Computed values

[r2SCAN] Pd2Nb3 (I4/mmm, tetragonal), -1.5% equibiaxial strain in (001): electronic density of states near the Fermi level (within about 0.2 eV) = 0.687 states/eV per atom, ΔE vs. the undeformed cell = 8.754 meV/atom, average of the two in-plane principal stresses (tension taken as positive) = -5.973 GPa
[r2SCAN] B33 NiTi (Cmcm) (remark: without LO-TO splitting): maximum zone-center phonon frequency (no LO-TO splitting) = 256 cm-1
[r2SCAN] dihafnium silicide (I4/mcm, tetragonal), +1.2% equibiaxial strain in (001): atomic volume = 18.9 Å^3/atom
[SCAN] zircon-type yttrium orthovanadate: theoretical E_g = 3.33 eV [measured: band gap 3.8 eV]